Calculated properties

DFT (r2SCAN) predicts that Mo2N (I41/amd) has a minimum matching area on GaN(0001) within 2% lattice mismatch of 176 Å² and a misfit strain for the best simple lattice match to GaN(0001) of 10.8 %.
DFT (r2SCAN) gives zircon-type ScPO4 a minimum matching area on GaN(0001) within 2% lattice mismatch of 219 Å² and a misfit strain for the best simple lattice match to GaN(0001) of 4.8 %.